{"formula": "HfTiN", "sg": "Cmmm, No. 65", "case": "(010) slab, thickness t = 3.8 Å", "xc": "DFT-PBE", "work function [eV]": 3.74}
{"formula": "Hf2CN", "sg": "C2/m", "case": "(100) surface, 14.6 Å film", "xc": "DFT-PBEsol", "work function [eV]": 3.24}
{"formula": "W2Mo", "sg": "I4/mmm, No. 139", "case": "(001) slab, thickness t = 9.4 Å", "xc": "DFT-PBEsol", "work function [eV]": 4.26}
{"formula": "B6P", "sg": "R-3m, No. 166", "case": "(10-11) slab, thickness t = 9.5 Å", "xc": "r²SCAN+D3(BJ)", "work function [eV]": 5.95}
{"formula": "Li2Ga", "sg": "Cmcm, No. 63", "case": "(010) slab, thickness t = 18.7 Å", "xc": "SCAN", "work function [eV]": 3.72}
{"formula": "ordered GeSb2Se0.5Te3.5", "sg": "Cm, No. 8", "case": "2D sheet, N = 2 layers", "xc": "rVV10", "remark": "doubtful", "work function [eV]": 4.55}
{"formula": "B1 InN", "case": "(001) slab, thickness t = 9.3 Å", "xc": "WC", "work function [eV]": 4.32}
{"formula": "Co3Ag", "sg": "Pmmn, No. 59", "case": "(100) slab, thickness t = 6.2 Å", "xc": "DFT-PBE", "work function [eV]": 4.81}
{"formula": "tetragonal WSi2", "sg": "I4/mmm", "case": "(001) surface, 3.9 Å film", "xc": "DFT-PBEsol", "work function [eV]": 4.52, "expt.": "WSi2 (I4/mmm): work function 4.7 eV (approximate mid-value of reported values)"}
{"formula": "Ta2TiC3", "sg": "I4/mmm, No. 139", "case": "(001) slab, thickness t = 13.2 Å", "xc": "DFT-r2SCAN", "work function [eV]": 3.46}
{"formula": "B2 ScRu", "case": "(110) slab, thickness t = 4.5 Å", "xc": "PW91", "work function [eV]": 3.86}
{"formula": "Pt2Ni3", "sg": "C2/m, No. 12", "case": "(001) slab, thickness t = 4.1 Å", "xc": "DFT-PBEsol", "work function [eV]": 5.05}
{"formula": "CoCu", "sg": "P-6m2, No. 187", "case": "(11-20) slab, thickness t = 9.9 Å", "xc": "DFT-PBEsol", "work function [eV]": 4.50}
{"formula": "ZrSi", "case": "(010) thin film, approximately 8 Å thick, with C on the outermost Si sites", "xc": "WC", "work function [eV]": 2.96}
{"formula": "rock salt ZrN", "case": "(001) slab, thickness t = 11.5 Å", "xc": "DFT-PBE", "work function [eV]": 2.34, "expt.": "ZrN (Fm-3m): work function 3.9 eV"}
{"formula": "MoGe", "sg": "P6/mmm, No. 191", "case": "(10-10) slab, thickness t = 6.2 Å", "xc": "revPBE", "work function [eV]": 4.05}
{"formula": "Ni3Sn", "sg": "Pmmn, No. 59", "case": "(100) slab, thickness t = 6.3 Å", "xc": "DFT-PBE", "work function [eV]": 4.84}
{"formula": "theta-TaN", "sg": "P-6m2, No. 187", "case": "(11-20) slab, thickness t = 10.2 Å", "xc": "DFT-PBEsol", "work function [eV]": 4.48, "expt.": "TaN (phase not stated): work function 4.3 eV (film, approximate, gate metal)"}
{"formula": "Ni2Cu5", "sg": "C2/m", "case": "(100) surface, 8.2 Å film", "xc": "r²SCAN+rVV10", "work function [eV]": 4.63}
{"formula": "HfIrSi2", "sg": "Pmn21", "case": "(100) surface, 6.1 Å film", "xc": "DFT-PBE", "work function [eV]": 4.42}
{"formula": "ZrSnSe4", "case": "2D sheet", "xc": "DFT-r2SCAN", "work function [eV]": 6.02}
{"formula": "beta-tin Si", "sg": "I41/amd, No. 141", "case": "(001) slab, thickness t = 6.6 Å", "xc": "DFT (LDA)", "work function [eV]": 4.47, "expt.": "Si (Fd-3m): work function 4.8 eV (single crystal, (001) face, clean 2x1 reconstructed surface, doping below 1e18 cm-3, photoemission yield spectroscopy)"}
{"formula": "BaSi2", "sg": "P6/mmm", "case": "(11-20) surface, 16.4 Å film", "xc": "DFT (LDA)", "work function [eV]": 3.29}
{"formula": "La3Mg", "case": "(111) thin film, approximately 12 Å thick, with Y on the outermost La sites", "xc": "DFT-PBE", "work function [eV]": 3.26}
{"formula": "TiBr3", "case": "point defect Ru_Ti in a sheet, 1 of 8 replaced", "xc": "revPBE", "work function [eV]": 4.60}
{"formula": "WGeSi", "sg": "Cmcm", "case": "(001) surface, 11.5 Å film", "xc": "DFT-PBE", "work function [eV]": 4.33}
{"formula": "MnCoB2", "sg": "Pmn21", "case": "(100) surface, 7.5 Å film", "xc": "DFT-PBEsol", "work function [eV]": 5.09}
{"formula": "CoAl2", "sg": "P-3m1", "case": "(11-20) surface, 4.1 Å film", "xc": "BLYP", "work function [eV]": 3.51}
{"formula": "Ni2MgSn", "sg": "Fm-3m", "case": "(110) surface, 8.6 Å film", "xc": "DFT-PBEsol", "work function [eV]": 4.15}
{"formula": "Ti2MoSi6", "sg": "C222", "case": "(001) surface, 19.4 Å film", "xc": "DFT-r2SCAN", "work function [eV]": 3.68}
{"formula": "ThPd2H2", "sg": "P6/mmm, No. 191", "case": "(11-20) slab, thickness t = 9.2 Å", "xc": "DFT-PBEsol", "work function [eV]": 3.95}
{"formula": "CdSnAs2", "sg": "R-3m", "case": "(11-20) surface, 7.9 Å film", "xc": "rSCAN", "work function [eV]": 4.82}